- indium gallium oxide (amorphous, 1 In per 2 Ga), O atom (neighbours Ga at 1.86 Å (which has 4 O), Ga at 1.88 Å (4 O), In at 2.10 Å (6 O); 2.23 Å from the defect) at an O vacancy (charge 0; the missing O was bonded to 3 In and 1 Ga; nearest metals In at 1.7 Å, Ga at 2.1 Å, In at 2.3 Å, In at 2.4 Å and Ga at 3.0 Å): r2SCAN with a full core hole (remark: such values missed their lab check; a learned potential made the glass) O K-edge XAS onset shift vs. the same atom in the defect-free structure -0.24 eV, O K-edge XANES centroid shift (same atom, with defect minus without) 0.00 eV
- tetragonal rutile SnO2, C on the O site, net spin 0 μB at charge 0 and 1 μB at charge -1: r2SCAN (remark: one charge is never the lowest (negative U); a lower electronic state was found; such energies were too low in their lab check) vertical optical ionization energy, electron to the conduction band, initial charge state -1 1.30 eV, classical (Franck-Condon) emission energy for radiative hole capture at charge -1 0.48 eV
- gaseous SiMe3(SMe), name: (methanethiolato)trimethylsilane: binary-encounter-Bethe (BEB) theory on G0W0 levels//ωB97X-D3(BJ) (remark: not checked against measurements) electron-impact total ionization cross section (TICS) at 70 eV 20.5 Å², electron-impact total ionization cross section (TICS) at 100 eV 19.5 Å², electron-impact total ionization cross section (TICS) at 200 eV 14.9 Å², electron-impact total ionization cross section (TICS) at 500 eV 8.45 Å², electron-impact total ionization cross section (TICS) at 1000 eV 5.05 Å²
- α-cristobalite SiO2(101) with 4.9 single silanols per nm², C atom (in C7H9O3Ru; bonded to 3 H and C) of the adsorbed product of the step O-Ru(EtCp)* + O3 → O-Ru(EtCpO3)* (earlier: Ru(EtCp)(dmpd) binds at O-H and loses dmpd as Hdmpd; dmpd = 2,4-dimethylpentadienyl), coverage 0.61 per nm²: r2SCAN+rVV10 (remark: the product may have lower forms) bond length d(C-H) 1.09 Å, C-C bond distance 1.52 Å, height along the surface normal, measured from the adsorbate-free slab's topmost heavy atom 1.5 Å
- non-crystalline Ta2O5, reaction Ta-O + HBr → Ta-Br + H-O of one molecule with one Ta-O bond, at one 1.93 Å bond picked as typical, with the attacked Ta bonded to 5 O, and the leaving O to 2 Ta at an angle of 135° to the bond, with the molecule beside it, before it reacts: r2SCAN+rVV10 (remark: a learned potential made the glass; other bonds change too) distance of the departing oxygen atom from the attacked tantalum atom 1.92 Å, internuclear distance r between the attacked tantalum and the bromine of the attacking molecule 2.92 Å, distance of the transferred hydrogen atom from the molecule's bromine atom 1.43 Å, separation between the departing oxygen and the hydrogen being transferred 2.13 Å
- aqueous-phase scission of the hafnium–oxygen bond in Hf(OH)3-OHf(OH)3 (a molecular model for HfO2) by HF, 1 further explicit water, etchant at 1 mol/L, a path on which the metal first binds the new group: r2SCAN-D4/SMD//B3LYP-D4 (remark: this method missed its lab check; includes the metal's uptake of water; the metal may hold too few waters; forms with a further bridge, which can be much lower, were left out) Gibbs free energy of association of the separated reactants into the reactant complex at 25 °C -27.8 kJ/mol, Gibbs energy of activation for TS1 measured from the separated reactants (Hf-F formation and H transfer, 25 °C) -14.9 kJ/mol, ΔG for forming the first intermediate, with the bond unbroken and a new non-water ligand on the metal, from the separate reactants at 25 °C -87.7 kJ/mol, relative Gibbs energy of TS2 (hydrogen transfer, 25 °C, separated reactants as zero) -48.2 kJ/mol, Gibbs free energy of the second intermediate (bond intact, new non-water ligand on the metal) relative to the separated reactants at 25 °C -86.0 kJ/mol, G(TS3, Hf-O breaking) − ΣG(isolated reactants) at 25 °C -23.2 kJ/mol
- ZrC [Fm-3m], neutral Zr vacancy, rich limits set by the pure elements or spontaneous vacancies, ignoring other compounds: optB86b-vdW on r2SCAN geometries (remark: not checked against measurements; a lower resting form isn't counted; the vacancy reconstructs) Zr-rich formation energy 7.61 eV, C-rich formation energy 6.42 eV
- bare monoclinic-phase HfO2 (001) substrate, Cl atom (bonded to Hf, and to Hf of the surface; one of 2 alike) of intact adsorbed HfCl4, coverage 0.95 per nm²: r2SCAN on r2SCAN+rVV10 geometries (remark: the surface is metastable, as it has a lower form; partly dissociated, with a bond stretched by over 18%; a bond of the surface opens) ground-state q_Bader(Cl) -0.64 e, QTAIM charge of Cl in the presence of the core hole, including the hole's charge 0.06 e, Bader electrons gained by the adsorbate upon core-hole creation (overestimates the charge transfer) 0.21, spread of initial-state Cl 2p3/2 binding-energy shifts over like sites (maximum minus minimum) 0.19 eV
- m-ZrO2, Si on the Zr site paired with Ti on the Zr site, charge -1, spin 1/2, about C1 symmetry, nucleus: Zr with 7 O at 2.07 to 2.25 Å, 3.37 Å from the atom with the most spin: DD-PBE0 on HSE06 geometries Voronoi atomic spin population ρ 0.002 electrons
- uncoated TiN(100) substrate, ordered monolayer of the carboxylic acid C12H22O2 (R-COOH → RCOO* + ½ H2, R = undec-10-enyl), 3.74 molecules per nm², 1 per cell: rev-vdW-DF2 (remark: this kind of calculation missed its lab check; such tilts were far too large) tilt angle of the tails relative to the surface normal 49 degrees
- Aurivillius-phase SrBi2Ta2O9 [Cmc21], Cd on Ta's site: r2SCAN dNN(Cd–O) at q = +1 2.11 Å, off-centre displacement of the Cd atom at charge +1 0.06 Å, dNN(Cd–O) at q = 0 2.14 Å, off-centre displacement of the Cd atom at charge 0 0.08 Å, dNN(Cd–O) at q = -3 2.16 Å, off-centre displacement of the Cd atom at charge -3 0.16 Å
- α-quartz GeO2 [No. 152], F on the O site paired with Y on the Ge site, charge +1, spin 1/2, about C1 symmetry, nucleus: Y with 5 O at 2.00 to 2.76 Å and 1 F at 2.19 Å, part of the defect, 2.63 Å from the atom with the most spin: HSE06 (remark: the isotropic part lacks core polarization) ⁸⁹Y isotropic hyperfine coupling constant 2.90 MHz, ⁸⁹Y uniaxial hyperfine constant (A∥ − a_iso)/2 0.04 MHz
- Mg/W co-substituted Pca2₁ HfO2 (Mg on 3.12% of cation sites, W on 3.12% of cation sites), stress-free, one quasi-random Hf30MgWO64 cell, lowest unconstrained path found for polarization reversal in 32 formula units: PBEsol (remark: not checked against measurements) ferroelectric switching barrier 56.0 meV per formula unit
- bare α-Al2O3(0001), etch step PF3(g) → F (on 1 Al) + PF2 (on 1 Al and 1 O), with the surface's Al-O parted (PF3 breaking its P-F bond), 1.37 nm² cell: r2SCAN+rVV10 HOMO level of the slab before the etch step (E_vac = 0) -6.70 eV, slab conduction band minimum (CBM) including surface states, relative to vacuum, before reaction -1.34 eV, change in surface-normal dipole per cell at the TS vs. the pre-reaction surface (outward positive) -0.01 e Å
- AlN [P63mc], cleavage through a sheet of Ca on Al sites in the (10-10) plane, wurtzite structure, 1.62 Ca per nm² or 1 per 4 primitive cells of the plane, neutral cell, cut between atomic planes 1.79 Å apart, with Al and N outermost on both sides: r2SCAN (remark: on a k-mesh that may miss the band edges) calculated band-gap energy at an unrelaxed cleavage opening of 0.25 Å 0.00 eV, calculated band-gap energy at an unrelaxed cleavage opening of 0.45 Å 0.00 eV, calculated band-gap energy at an unrelaxed cleavage opening of 0.65 Å 0.00 eV, calculated band-gap energy at an unrelaxed cleavage opening of 0.9 Å 0.05 eV, calculated band-gap energy at an unrelaxed cleavage opening of 1.4 Å 0.14 eV, calculated band-gap energy at an unrelaxed cleavage opening of 2.2 Å 0.24 eV
- RhSi [Pnma], Re on Rh's site, rich limits set by the pure elements or spontaneous vacancies, ignoring other compounds: PBEsol on r2SCAN geometries (remark: not checked against measurements) solution energy of Re under Rh-rich conditions, relative to bulk Re 1.61 eV, solution energy of Re under Si-rich conditions, relative to bulk Re -0.16 eV